formula; method; remark; activation barrier with respect to the separately adsorbed reactants [eV]
the reaction TiBr4* + SiH3* → TiBr3* + SiH3Br* on Si-terminated C54-TiSi2(111); optB88-vdW//rev-vdW-DF2; the same calculation in rev-vdW-DF2 missed its lab check; 0.49